Q: What does rMS-RPBEl give for NiAu [P4/nmm, no. 129] (2 GPa)?
A: The N(E) within ~0.2 eV of E_F is 0.696 states/eV per atom, the average electron speed at the Fermi level is 3.512 10⁵ m/s, the degree of spin polarisation around E_F is -58.34 % and the largest atomic spin magnetic moment is 0.676 μ_B.

Task: estimate the AM05 result for SrCuIn [C2/m, no. 12].
Answer: N(E) within ~0.2 eV of E_F 0.535 states/eV per atom

Q: What does HSE03 give for Y₄CS₂ [Cmmm, no. 65]?
A: The N(E) within ~0.2 eV of E_F is 0.411 states/eV per atom.

Q: What does AM05 give for Si₃Se₄ [C2/m, no. 12]?
A: The N(E) within ~0.2 eV of E_F is 0.285 states/eV per atom.

Task: estimate the DFT-HSE06 result for Sc₂In₂S [R3̄m, no. 166] (uniaxial ε_[112̄0] = -1.5%, ε_⊥ = 0).
Answer: N(E) within ~0.2 eV of E_F 0.486 states/eV per atom, strain-induced change in total energy 1.867 meV/atom and tension-positive uniaxial stress -1.764 GPa

Q: What does DFT-PBEsol give for ZrPtZn [Cmcm, no. 63]?
A: The N(E) within ~0.2 eV of E_F is 0.523 states/eV per atom, the Hill-averaged shear modulus G_H is 53.86 GPa, the Young's modulus (Voigt–Reuss–Hill average) is 145.8 GPa, the direction-averaged Drude plasma frequency is 4.514 eV, the mean ρ_0 × λ over crystal directions is 11.71 10⁻¹⁶ Ω m² and the Poisson's ratio (Hill) is 0.354.

Task: estimate the r2SCAN+SOC result for TiRu₃ [P6₃/mmc, no. 194].
Answer: N(E) within ~0.2 eV of E_F 1.146 states/eV per atom

Task: estimate the r2SCAN+SOC result for LaPt₂CuSi₂ [P3̄m1, no. 164].
Answer: N(E) within ~0.2 eV of E_F 0.485 states/eV per atom

Q: What does rSCAN give for LaPtZn2 [R3m]?
A: The N(E) within ~0.2 eV of E_F is 0.597 states/eV per atom and the average electron speed at the Fermi level is 4.553 10⁵ m/s.

Q: What does DFT-PBEsol give for TiNbSi₂ [Pmc2₁, no. 26]?
A: The N(E) within ~0.2 eV of E_F is 0.556 states/eV per atom, the Hill-averaged shear modulus G_H is 105.4 GPa, the Young's modulus (Voigt–Reuss–Hill average) is 264.1 GPa, the Poisson's ratio (Hill) is 0.253, the longitudinal acoustic velocity (polycrystalline average) is 7.601 km s⁻¹ and the speed of sound (shear waves, polycrystal) is 4.370 km s⁻¹.

Task: estimate the r2SCAN-L result for NiCu₂Sn [P4/mmm, no. 123].
Answer: N(E) within ~0.2 eV of E_F 0.442 states/eV per atom and average electron speed at the Fermi level 7.168 10⁵ m/s

Q: What does LAK give for HfW₂C₃ [P3̄m1, no. 164]?
A: The N(E) within ~0.2 eV of E_F is 0.438 states/eV per atom.